Simulation summary

A nanosheet of SnO2 (tin dioxide) was studied in DFT (LDA), where its electron affinity equals 6.22 eV.

A nanosheet of BiSb5Se3Te6 (uniaxial ε = -0.75% along the shortest lattice translation) was studied in DFT-PBEsol, where its electron affinity equals 4.37 eV.

A sheet of In2TeSe (-1% uniaxial strain in its plane, at right angles to a shortest lattice vector) was studied in DFT-PBEsol (remark: doubtful), where its electron affinity equals 4.15 eV.

A sheet of InGaSe2 was studied in DFT-PBEsol (remark: doubtful), where its electron affinity equals 4.44 eV.

A sheet of GeTaVS6 (+6% uniaxial strain in its plane, at right angles to a shortest lattice vector) was studied in DFT-PBE, where its electron affinity equals 5.57 eV.

A nanosheet of VOCl (vanadium(III) oxychloride) (biaxial in-plane strain ε = +2%) was studied in r2SCAN+rVV10, where its electron affinity equals 5.61 eV.

Within HSE06@PBE, a nanosheet of PtO2 (platinum dioxide) (biaxial in-plane strain ε = -1.6%) is found to have an electron affinity of 4.65 eV.

A nanosheet of Bi2Te3 (bismuth telluride) was studied in optB88-vdW, where its electron affinity equals 4.56 eV.

Within PW91, a nanosheet of MoTe2 (molybdenum ditelluride) (biaxial in-plane strain ε = +1.5%) is found to have an electron affinity of 4.07 eV.

A nanosheet of SnO (tin monoxide) was studied in DFT-PBE, where its electron affinity equals 2.31 eV.

Within HSE06@PBE, a nanosheet of WRe2S3Se3 (biaxial in-plane strain ε = +2%) (remark: doubtful) is found to have an electron affinity of 4.01 eV.

A sheet of ZrPtS2Se2 was studied in DFT-PBE (remark: doubtful), where its electron affinity equals 4.90 eV.